compound	symmetry	functional	result
orthorhombic TaAg2	Cmcm	r2SCAN meta-GGA	λe-ph 0.465; electron mean free path at 300 K 4.242 nm
rhombohedral Sr2CuZn	R3m	DFT (PBEsol)	min. optical phonon freq. at Γ (imag. as negative) 67.79 cm-1